{"compound": "Li2MnCrO4", "space_group": "C2/m", "method": "DFT (r2SCAN)", "E_form [eV atom⁻¹]": -2.29}
{"compound": "KZn4P3", "space_group": "R-3m", "method": "r²SCAN+rVV10", "E_form [eV atom⁻¹]": -0.40}
{"compound": "Ca3Al2O6", "space_group": "I4/mmm", "method": "DFT (r2SCAN)", "E_form [eV atom⁻¹]": -3.26, "experiment": "Ca3Al2O6 (Pa-3): formation enthalpy = -3559 kJ/mol, or -3.353 eV/atom (298 K)"}
{"compound": "Mg2ZnTe3", "space_group": "Cc", "method": "HSEsol", "E_form [eV atom⁻¹]": -0.86}
{"compound": "Sn5SbTe4", "space_group": "I4/mmm", "method": "r²SCAN+rVV10", "E_form [eV atom⁻¹]": -0.22}
{"compound": "IrGa2", "space_group": "Fm-3m", "method": "r²SCAN+rVV10", "E_form [eV atom⁻¹]": -0.41}
{"compound": "ZrCo3Si2", "space_group": "C2/m", "method": "DFT (r2SCAN)", "E_form [eV atom⁻¹]": -0.59}
{"compound": "Sr2Rh3Zn", "space_group": "R-3m", "method": "DFT (r2SCAN)", "E_form [eV atom⁻¹]": -0.36}
{"compound": "Ba3Pd4Sb4", "space_group": "C2/m", "method": "DFT (r2SCAN)", "E_form [eV atom⁻¹]": -0.96}
{"compound": "HfTaAlC", "space_group": "P63mc", "method": "DFT (r2SCAN)", "E_form [eV atom⁻¹]": -0.70}
{"compound": "BaMg6Zn2", "space_group": "P4/mmm", "method": "vdW-DF-cx", "E_form [eV atom⁻¹]": -0.10}
{"compound": "La2GdO3", "space_group": "P-3m1", "method": "DFT (r2SCAN)", "E_form [eV atom⁻¹]": -3.06}
{"compound": "Cu3Sn", "space_group": "P63/mmc", "method": "DFT (r2SCAN)", "E_form [eV atom⁻¹]": 0.03, "experiment": "Cu3Sn (phase not stated): formation enthalpy = -30.1 kJ/mol"}
{"compound": "LiBa2CuN2", "space_group": "P42/mnm", "method": "r²SCAN+rVV10", "E_form [eV atom⁻¹]": -0.52}
{"compound": "Sr2Ga", "space_group": "C2/m", "method": "optB86b-vdW", "E_form [eV atom⁻¹]": -0.29}
{"compound": "HfSi2O6", "space_group": "C2/c", "method": "DFT-PBEsol", "E_form [eV atom⁻¹]": -3.06}
{"compound": "calcium ferrite-type NaTi2O4", "method": "DFT (r2SCAN)", "E_form [eV atom⁻¹]": -3.03}
{"compound": "BaAu3Sn4", "space_group": "P4/mmm", "method": "r²SCAN+rVV10", "E_form [eV atom⁻¹]": -0.41}
{"compound": "YbS2", "space_group": "Fddd", "method": "r²SCAN+D4", "E_form [eV atom⁻¹]": -1.69}
{"compound": "Ag2CrCl6", "space_group": "P-1", "method": "r²SCAN+rVV10", "E_form [eV atom⁻¹]": -1.03}
{"compound": "Ba6Pt2Zn", "space_group": "C2/m", "method": "DFT (r2SCAN)", "E_form [eV atom⁻¹]": -0.44}
{"compound": "CaMg2NiGe3", "space_group": "C2/m", "method": "DFT (r2SCAN)", "E_form [eV atom⁻¹]": -0.40}
{"compound": "BeGeAs2", "space_group": "I-42d", "method": "HSEsol", "E_form [eV atom⁻¹]": -0.26}
{"compound": "ScInTe3", "space_group": "Cmc21", "method": "r²SCAN+rVV10", "E_form [eV atom⁻¹]": -0.91}